First-principles data

With r2SCAN+rVV10, we obtain for an isolated slab of 6 cation layers cleaved from bulk brookite TiO2 parallel to (001) (indexed with a = 9.2 Å, b = 5.4 Å, c = 5.1 Å, coverage of 2 HCl per 50 Å² on each surface) (remark: not checked against measurements; these methods wrongly put other TiO2 phases below rutile) an energy relative to the bulk rutile (P42/mnm) phase and free HCl at 0 K of 105.2 meV per cation and an energy of the crystal that it was cut from relative to the bulk rutile (P42/mnm) phase of -15.8 meV per cation.